Simulation summary

compound & system & theory & remark & result \\
\hline
AP-stacked bilayer ZrSe$_2$ along the sliding path from AbC AcB to AbC BaC & site letters run upward through the stack, cations lowercase and anions uppercase & rev-vdW-DF2 & not checked against measurements & fixed lattice constant (a = a$_{monolayer}$) 3.768 angstrom; change in the vacuum-to-vacuum electric potential difference, top minus bottom -178.7 mV; switchable out-of-plane polarization P_2D (half the absolute change in dipole per area) 0.791 pC/m; second-order 2D elastic constant C$_{11}$ of a single sheet 67.3 N/m; second-order 2D elastic constant C$_{12}$ of a single sheet 12.7 N/m \\
amorphous InGaZnO$_4$ (quenching rate = 270 K/ps) with one O atom replaced by N & O site with Ga–O = 1.84 Å, Zn–O = 2.05, 2.18 Å and In–O = 2.14 Å before defect formation & HSE06 & a learned potential made the glass; not checked against measurements, and a related check on crystals missed; a single hole may be bound too weakly; one site in one model & effective electron–electron correlation energy U 0.21 eV \\
Cl⁻ production by DEA to gas-phase VOCl$_2$ with VOCl as the neutral fragment & - & PBE0-D3(BJ)//ωB97X-D3(BJ) & not checked against measurements & thermochemical onset at 0 K 0.49 eV \\
gaseous AlF2I & name: difluoroiodoaluminium & ωB97M-V//ωB97X-D3(BJ) & - & energy of the optimised cation relative to the vertically ionised molecule -0.39 eV; change in anion energy upon geometry optimization from the neutral structure -0.98 eV \\